Experiment gives V2O5 (orthorhombic, Pmmn) a density of 3.36 g/cm³. PBEsol predicts that V2O5 (vanadia) (Cmmm) has a density of 3.817 g/cm³, a mean distance to the nearest neighbour of 1.805 Å, a lattice constant a of 3.615 Å, a lattice constant b of 12.13 Å, a lattice constant c of 3.610 Å and a mean distance from the V site to its 6 nearest neighbours of 1.866 Å.
PBEsol gives Ga1 N3 Sc2 (P3m1) a density of 4.229 g/cm³, a mean distance to the nearest neighbour of 2.022 Å, a lattice constant a of 3.408 Å, a lattice constant c of 15.74 Å and a mean distance from the Sc site to its 4 nearest neighbours of 2.068 Å.